Computed values

crystal	case	functional	remark	result
gaseous NbCl5(OH2)	name: aquapentachloroniobium	CCSD(T)//ωB97X-D3(BJ)	not checked against measurements	VIE 10.63 eV; adiabatic ionization energy (AIE) 9.79 eV; EA_v 2.67 eV; EA_ad 3.08 eV; VDE (anion) 3.36 eV
gaseous W(C2Me2)(CO)5	name: (2-butyne)pentacarbonyltungsten	ωB97M-V//ωB97X-D3(BJ)	not checked against measurements	VIE 7.15 eV; adiabatic ionization energy (AIE) 6.88 eV; adiabatic electron affinity (optimised anion fragmented but still loosely held together) 0.77 eV; VDE of the anion (dissociated into weakly bound fragments) 1.90 eV
gaseous NbCl4(NHtBu)	name: (tert-butylamido)tetrachloroniobium	PBE0-D3(BJ)//ωB97X-D3(BJ)	not checked against measurements	VIE 9.60 eV; EA_v 2.24 eV; EA_ad 2.75 eV; VDE (anion) 3.05 eV
gaseous CuCl(PH3)	name: chloro(phosphine)copper	B2GP-PLYP-D3(BJ)//ωB97X-D3(BJ)	not checked against measurements; this method's vertical and adiabatic electronic energies are in an impossible order, so at least one is poor	VIE 9.36 eV